Calculated properties

formula, space group, case, method, remark, result, lab value
monoclinic PbMoO5, No. 15, -, r2SCAN+U, -, magnetic moment 0.00 μB per atom, -
monoclinic LiSrLa3ZnSb2O12, No. 7, -, r2SCAN, -, ΔHf -2.71 eV/atom, -
tetragonal Cs2Ba3Mo3Re2O20, No. 88, -, r2SCAN, -, ρ_calc 5.02 g/cm3; signed distance to the hull of all other phases (positive above) 18 meV atom⁻¹; E_coh 5.67 eV/atom, -
tetragonal lithium aluminate, No. 122, -, PBE0, -, magnetic moment 0.00 μB per atom, -
monoclinic LuYO2(O2), No. 11, -, HSE06, -, computed Eg (direct) 5.89 eV, -
La2Si3, Imm2, (015) surface, r2SCAN, -, γ_surf 0.81 J/m^2, -
monoclinic Li5GaGe2O8, No. 4, -, an optimally tuned hybrid (PBE-based), -, tuned short-range exact-exchange mixing parameter 33.2 %; spread of the WF selected for tuning 0.89 Å², -
orthorhombic CsTi2As2O, No. 59, -, r2SCAN, the magnetic order is undecided, largest site-resolved magnetic moment 0.31 μB; net magnetization 0.07 T; Fermi-level spin polarization magnitude 100 %; energy advantage of parallel spin alignment over the best alternative arrangement 1 meV per magnetic atom, -
K7Sc2In7O16, R3m, -, r2SCAN, -, elastic shear modulus 49 GPa; tensile modulus 123 GPa, -
orthorhombic Zr6ON2, No. 58, helium interstitial (He_i), r2SCAN, -, Eb of one added He atom -2.26 eV; V(host + one He atom) − V(host) 3.4 Å3; difference in total cell magnetic moment (with minus without one interstitial He atom) 0.00 μB, -
trigonal RbNa2Al4Ti6N13, No. 156, -, r2SCAN+rVV10, -, elastic shear modulus 101 GPa; tensile modulus 253 GPa, -
triclinic NaLi5Ga8Sb2Te12, No. 1, -, r2SCAN, -, bulk elastic modulus 33 GPa, -
tetragonal CuHg2PCl2, No. 141, -, HSE06, -, computed E_gap 2.29 eV, -
monoclinic ScNb2O6, No. 14, -, r2SCAN, the magnetic order is undecided, largest site-resolved magnetic moment 0.22 μB; net magnetization 0.10 T; Fermi-level spin polarization magnitude 68 %; energy advantage of parallel spin alignment over the best alternative arrangement 3 meV per magnetic atom, -
monoclinic Cs2LaTh5O11N, No. 6, -, HSE06, -, computed E_gap 3.14 eV, -
monoclinic GeAsS3F(001) surface, No. 12, -, "HSE06, as a correction to r2SCAN+rVV10", about 2.7 eV less on a face of like energy, HSE06 E_vac − E_VBM at the most stable surface 8.19 eV; E_vac − EC (HSE06) 5.29 eV, -
monoclinic Ti2NiPt, No. 11, non-spin-polarized, r2SCAN, -, ΔHf -0.70 eV/atom, -
rhombohedral Cu31Zn6Ga14(11-20) surface, No. 160, -, RPBE, relaxed again to a volume 8% larger than its try's, Ead of H using RPBE -0.16 eV, -
triclinic Sr4GeSi3O8(OH)8, No. 1, -, r2SCAN, -, ρ_calc 3.63 g/cm3; signed distance to the hull of all other phases (positive above) 2 meV atom⁻¹; E_coh 5.09 eV/atom, -
monoclinic Li3Cd2SbO6, No. 12, -, r2SCAN, -, ρ_calc 5.73 g/cm3; E_coh 3.95 eV/atom, -
orthorhombic Cd3TeS2(010) surface, No. 43, -, the study of adsorption in HSE06+D4 (starting from r2SCAN+rVV10's structures), -, HSE06-D4 adsorption energy of CO -0.31 eV, -
orthorhombic Cu3AlTe3, No. 62, -, r2SCAN, -, magnetic moment 0.00 μB per atom, -
La2Zr2O7, Fd-3m, -, r2SCAN, -, ρ_calc 6.01 g/cm3; signed distance to the hull of all other phases (positive above) -56 meV atom⁻¹; E_coh 7.35 eV/atom, "density 6 g/cm³ (pyrochlore, theoretical density from XRD lattice parameter, X-ray diffraction)"
β-NaFeO2-type magnesium silicon nitride, -, -, r2SCAN+rVV10, -, ρ_calc 3.16 g/cm3; signed distance to the hull of all other phases (positive above) -215 meV atom⁻¹; E_coh 5.48 eV/atom, "density 3140 kg/m³ (ceramic, 300 K)"